## a-HfO₂ (6.7 OH nm⁻²) bearing O-Ru(dmpd)* from O-H* + Ru(dmpd)2 → O-Ru(dmpd)* + Hdmpd, H2 adsorbed, in-plane cell area 1.19 nm²
r²SCAN+rVV10 results
remark: one patch of a glass that a learned potential made; the precursor's own reaction is doubtful
minimum interatomic distance between H of the adsorbed molecule and Ru of the substrate surface: 1.77 angstrom
largest adsorption-induced H–H bond stretch in the molecule: 14 %
Bader net charge of the adsorbate: -0.05 e

## bare Cu(111) slab, reaction [C4H9S]* + Ru(EtCp)(dmpd) → dmpd* + [C4H9S]Ru(EtCp) (Ru(EtCp)(dmpd) = (2,4-dimethylpentadienyl)(ethylcyclopentadienyl)ruthenium) at a full inhibitor layer of butanethiol (bound by BuSH → C4H9S* + ½ H2; 6.1 per nm²), 1.48 nm² supercell, gas pressure 10 Pa
transition-state theory on rev-vdW-DF2//r²SCAN+rVV10 results
remark: not checked against measurements; a surface atom is drawn up, over an unknown barrier; an inhibitor lifts off the surface, over an unknown barrier; from a constrained structure, not a true saddle; its electronic state is in doubt; with estimated vibrations
decadic logarithm of the rate coefficient in s⁻¹ for reaction out of the adsorbed state at 250 °C: -30.2

## hydroxylated rutile SnO₂(110) surface, terminal OH density 4.7 nm⁻² and bridging OH density 4.7 nm⁻², tricarbonyl(trimethylenemethane)ruthenium adsorbed on a full inhibitor layer of (dimethylamino)trimethylsilane (bound by SiMe3(NMe2) + H* → SiC3H9* + C2H7N; 2.3 per nm²), 1.29 nm² supercell, gas pressure 10 Pa
transition-state theory on HSE06-D3(BJ)//r²SCAN+rVV10 results
remark: not checked against measurements; sensitive to the slab's thickness; with estimated vibrations
common logarithm of the fraction of sites occupied by the intact molecule at equilibrium at 250 °C, disregarding reactions: -10.1

## (110) face of tungsten with a half monolayer of atomic oxygen adsorbed in threefold hollow positions (2×1 periodicity), reaction MoCl5 → MoCl4* + Cl* at a full inhibitor layer of butanethiol (bound by BuSH → C4H9S* + ½ H2; 5.3 per nm²), in-plane cell area 1.70 nm²
rev-vdW-DF2//r²SCAN+rVV10 results
remark: not checked against measurements; a higher saddle may lie on the way; an inhibitor lifts off the surface, over an unknown barrier; an unconfirmed saddle; includes a rearrangement of the surface; the adsorbed precursor is ionized, so this holds only at about one per cell; the inhibitors move aside, over an unknown barrier
ΔE‡ (from the adsorbed state): 2.29 eV